| Compound | Space group | System | Functional | Remark | Result |
|---|---|---|---|---|---|
| TiN(111), with a full layer of NH in the places of the next N | - | F atom (in F4S, which has no bond to the surface; bonded to S; one of 2 alike) of reacted SF6 (split into F4S (with no bond to the surface) and 2 × F (on Ti)), coverage 1.08 per nm² | RPBE ΔSCF on r²SCAN+rVV10 geometries | its lab check passed, but had no case like this; an idealized termination; other products may be lower; a charge-transfer final state, so the main line may lie higher | EB(F 1s) (EF = 0, calibrated to one experimental line) 687.41 eV |
| (Mg, Hf)-codoped w-GaN with Mg on 8.33% and Hf on 8.33% of cation sites | - | (0001) film, εxx = εyy = 0%, single SQS cell (Ga40Mg4Hf4N48), lowest unconstrained switching pathway found, 48 f.u. switched | r2SCAN | not checked against measurements | switching barrier Eb 97.8 meV per formula unit |
| boron monophosphide | F-43m, No. 216 | under [100] uniaxial tensile stress | r2SCAN | - | ε_trans along [010] at ε_axial = +1% -0.2 %; ε_trans along [010] at ε_axial = +2.5% -0.4 %; ε_trans along [010] at ε_axial = +5% -0.7 %; ε_trans along [010] at ε_axial = +7.5% -0.9 %; ε_trans along [010] at ε_axial = +10% -1.1 %; ε_trans along [010] at ε_axial = +12.5% -1.2 % |
| gas-phase ligand exchange between BCl(CH2CH3)2 and Zn(C2H5)2 to form B(CH2CH3)3 and Zn(C2H5)Cl | - | - | CCSD(T)//ωB97X-D3(BJ) | not checked against measurements | enthalpy change from reactants to products at 298 K -68.6 kJ/mol |
| amorphous Al2O3 on amorphous In3GaZn2O8 | - | Ga atom (bonded to 4 O at 1.80 to 1.91 Å; 2.5 Å from the defect's centre; 0.5 Å into the amorphous In3GaZn2O8 from the interface) at an O vacancy with added F (charge +1; 1.8 Å into the amorphous Al2O3 from the interface) in a stack | HSE06 | one small model of the interface; includes a wider rearrangement of the stack | IAO atomic charge of gallium in the electronic ground state 1.12 e |
| a-InZnO (In:Zn = 2:1) | - | Zn atom (bonded to 5 O; to 4 O without the defect; 2.52 Å from the defect) at interstitial H (charge +1; as a hydroxyl; nearest metals Zn at 2.4 Å, In at 2.5 Å, Zn at 2.5 Å, In at 2.9 Å and Zn at 3.1 Å) | HSE06 on r²SCAN geometries | such values missed their lab check; a learned potential made the glass | C_Q (e²qQ/h) of ⁶⁷Zn -27.2 MHz |
| HfO2 in the tetragonal P42/nmc phase with 3.12% anion-site N substitution and compensating vacancies on 1.56% of the O sites | - | sharing the in-plane lattice of the polar phase's (111) film at -2% biaxial strain, in the orientation where its own energy is lowest, Hf32O61N2 computational cell | r²SCAN+rVV10 | this method missed its lab check; the tetragonal cell is distorted, and is tetragonal only on average | relative energy with respect to the ferroelectric Pca2_1 film 27.9 meV per formula unit |
| sphalerite-structure AlN:(Sr,Si) with 4.17 at.% Sr and 4.17 at.% Si relative to all cations | - | cell and ions relaxed to zero stress, single Al44Sr2Si2N48 SQS cell | HSE06 on r²SCAN+rVV10 geometries | not checked against measurements | ΔEv relative to wurtzite (anion alignment) 0.69 eV; CBO with respect to the wurtzite phase (anion-aligned, positive if higher than in wurtzite) -0.98 eV |
| reaction 5 Ti(C6H6)2(g) + 2 Si2Cl6(g) + 6 H2(g) → Ti5Si4(s) + 10 C6H6(g) + 12 HCl(g) | - | - | CCSD(T) with measured sublimation enthalpies and rev-vdW-DF2's formation energy of the solid | - | ΔH_298K for the reaction 1.90 eV |
| a Si dangling bond (backed by two C and one O) near the interface of SiO2 on 3C-SiC(001) | - | 0.8 Å into the 3C-SiC from interface 1 | HSE06 | one site in one model; shallow levels aren't counted | stable charge with the Fermi level at the VBM of 3C-SiC 1 e; stable charge with the Fermi level at the CBM of 3C-SiC 0.00 e |
| amorphous In-Ga-Zn-O (In:Ga:Zn = 2:3:1) | - | Ga atom (bonded to 5 O; 3.97 Å from the defect) at an O vacancy (charge +2; the missing O was bonded to 4 In; nearest metals In at 2.0 Å, In at 2.3 Å, In at 2.3 Å, In at 2.4 Å and Ga at 3.8 Å) | r2SCAN | not checked against measurements; a learned potential made the glass; includes a lasting rearrangement of the glass; without the cell's charged background, about 0.2 eV higher per unit of positive charge; with the core hole its sign may differ | Ga 1s binding energy shift in the initial-state approximation, relative to the Ga mean in the pristine film -0.54 eV; initial-state chemical shift of the Ga 1s XPS binding energy from the same atom's defect-free value 0.08 eV |
| α-quartz SiO2 | P3221 | Zr on Si's site next to a vacancy of O, net spin 0 μB at charge 0 and 1 μB at charge -1 | DD-r²SCAN | such values missed their lab check | structural relaxation energy of the q = 0 state from the atomic positions of the q = -1 state 1.14 eV; Huang–Rhys factor on the q = 0 potential energy surface, starting from the q = -1 structure 26; effective phonon frequency ħΩ for charge state 0 in the 0/-1 configuration coordinate diagram 35 meV; structural relaxation energy of the q = -1 state from the atomic positions of the q = 0 state 1.11 eV; Huang–Rhys factor on the q = -1 potential energy surface, starting from the q = 0 structure 25; effective phonon frequency ħΩ for charge state -1 in the 0/-1 configuration coordinate diagram 35 meV |
| wurtzite GaN | P63mc | Ir on Ga's site, charge +1, spin 1/2, about Cs symmetry, nucleus: Ga with 4 N at 1.94 to 1.98 Å, 3.26 Å from the atom with the most spin, mean of 2 alike | HSE06 | the isotropic part lacks core polarization | gallium-69 hyperfine parameter along the principal axis of weakest coupling 32.4 MHz; intermediate-magnitude principal value of the ⁶⁹Ga hyperfine tensor 33.0 MHz; largest-magnitude principal value of the ⁶⁹Ga hyperfine tensor 40.7 MHz |
| m-hafnium(IV) oxide | - | In–Lu defect pair (In_Hf–Lu_Hf), total magnetic moment 1 μB for q = -1 and 0 μB for q = -2, metastable configuration at q = -2 | HSE06 | one charge is never the lowest (negative U); the pair isn't bound at some charges | total mass-weighted distortion ΔQ (-1/-2) 3.29 amu^½ Å; peak atomic displacement for the -1/-2 charge-state pair 0.18 Å |
| polar orthorhombic (Pca21) ZrO2 with Sr on 6.25% of the cation sites and W on 6.25% of the cation sites | - | σ = 0, Zr28Sr2W2O64 SQS (one configuration), homogeneous P reversal through Pbcm, O anions traversing the metal planes | HSE06 on r²SCAN+rVV10 geometries | - | calculated Eg (at the transition state) 3.91 eV |
| a-GaZnO (Ga:Zn = 1:5) | - | H atom (of a hydroxyl; nearest O at 0.974 and 2.10 Å; its O has Zn at 2.16 Å (which has 4 O), Zn at 2.19 Å (4 O), Zn at 2.19 Å (4 O)) at interstitial H (charge -1; as a hydroxyl; nearest metals Zn at 2.3 Å, Zn at 2.5 Å, Zn at 2.8 Å, Zn at 3.0 Å and Zn at 3.4 Å) | LAK on r²SCAN geometries | such values missed their lab check, which had only other elements; a learned potential made the glass; metals trap two of the electrons, and in HSE06 such forms are almost never as stable as charge +1; includes a lasting rearrangement of the glass | ²H quadrupole coupling constant C_Q 0.278 MHz; quadrupolar asymmetry parameter ηQ 0.02 |
| O_i near the amorphous SiO2/amorphous InGaZnO4 interface, model 2 | - | in amorphous SiO2, 1.1 Å away from interface 2, relaxed coordination 1 × In + 1 × O in charge state +1 and 3 × In in charge state -2 | TASK | one site in one model; a metastable level in HSE06; the glass itself may hold the carrier; includes a wider rearrangement of the stack; the defect moves or rebonds away from this site; not converged with the cell's size; the same calculation in HSE06 missed its lab check | (-1/-2) charge transition level above the VBM of amorphous InGaZnO4 0.02 eV |
| gaseous Mo(C4H6)(CO) | - | name: (butadiene)(carbonyl)molybdenum | G0W0@ωB97X-D3(BJ)//ωB97X-D3(BJ) | not checked against measurements | EB of occupied level 1 (numbered from the HOMO, degenerate levels grouped) 6.8 eV; EB of occupied level 2 (numbered from the HOMO, degenerate levels grouped) 7.1 eV; EB of occupied level 3 (numbered from the HOMO, degenerate levels grouped) 8.4 eV; EB of occupied level 4 (numbered from the HOMO, degenerate levels grouped) 9.9 eV; EB of occupied level 5 (numbered from the HOMO, degenerate levels grouped) 11.4 eV; EB of occupied level 6 (numbered from the HOMO, degenerate levels grouped) 12.9 eV |
| amorphous In-Ga-Zn oxide (In:Ga:Zn = 1:4:1) | - | O atom (neighbours Ga at 1.80 Å (which has 4 O), Ga at 1.83 Å (5 O); 2.92 Å from the defect) at an O vacancy holding one H (charge -1; as H on metal; the missing O was bonded to 3 Ga; nearest metals Ga at 1.7 Å, Ga at 1.7 Å, Ga at 1.7 Å, Ga at 3.5 Å and Ga at 3.7 Å) | HSE06 ΔSCF on r²SCAN geometries | not checked against measurements; a learned potential made the glass; metals trap two of the electrons, and in HSE06 such forms are almost never as stable as charge +1; without the cell's charged background, about 0.2 eV higher per unit of positive charge | O 1s XPS binding energy shift vs. the mean over O atoms in the defect-free film -1.30 eV |
| germanium | Fd-3m, No. 227 | 30° Shockley partial dislocation with an Ti interstitial, Burgers vector 1/6⟨112⟩, line along ⟨110⟩, glide plane (111), core structure: glide set, with its core atoms paired along the line, one defect per 16.1 Å of line | r2SCAN | this method missed its lab check in Si | segregation energy to the dislocation with EF at VBM + 0.09 eV, sign chosen so that positive means attraction 0.33 eV; segregation energy to the dislocation with EF at VBM + 0.23 eV, sign chosen so that positive means attraction 0.33 eV |
| TiAl | P4/mmm | L10 structure, in tension along [110], other stresses relaxed | r2SCAN | - | tensile Cauchy stress σ at a strain of 1% 1.63 GPa; tensile Cauchy stress σ at a strain of 2.5% 3.86 GPa; tensile Cauchy stress σ at a strain of 5% 6.75 GPa |
| ordered Ga0.5Al0.5Sb | P-4m2, No. 115 | interstitial Mo atom, alloy with ordered site occupancies | r²SCAN+rVV10 | - | net atomic charge of Mo from Bader analysis, defect charge state +2 0.33 e; net atomic charge of Mo from Bader analysis, defect charge state +1 0.11 e; net atomic charge of Mo from Bader analysis, defect charge state 0 -0.04 e |
| W(110) with half a monolayer of O adsorbed at three-fold hollows in a (2×1) pattern | - | surface W atom (bonded to O and 10 W, and to O and Ru of the adsorbate; 1.2 Å below the adsorbate-free surface's top heavy atom) beside reacted RuO4 (split into O2Ru (on W) and 2 × O (on W)), adsorbate coverage of 0.88 per nm² | r²SCAN on r²SCAN+rVV10 geometries | other products may be lower | atoms-in-molecules (AIM) charge on W in the ground state 0.74 e; QTAIM charge of W in the presence of the core hole, including the hole's charge 0.17 e |
| CuInP2S6-type monolayer of CuBiP2Se6 at the transition state of uniform polarization reversal | - | the polar form is taken with its dipole pointing up, doped by two symmetric gates, carriers at 300 K, atoms held fixed | LDA | not checked against measurements | electronic free energy relative to its polar form with 10×10¹³ holes per cm² -84.14 meV per 10-atom cell; electronic free energy relative to its polar form with 3×10¹³ holes per cm² -6.5 meV per 10-atom cell; electronic free energy relative to its polar form with 1×10¹³ holes per cm² 21.58 meV per 10-atom cell; electronic free energy relative to its polar form with no carriers 36.78 meV per 10-atom cell; electronic free energy relative to its polar form with 1×10¹³ electrons per cm² 39.21 meV per 10-atom cell; electronic free energy relative to its polar form with 3×10¹³ electrons per cm² 38.59 meV per 10-atom cell |